[PET-OMat-S (machine-learned potential)] antiperovskite GaCo3N: lowest optical-branch frequency at the BZ center (negative for an imaginary mode) = 120.5 cm⁻¹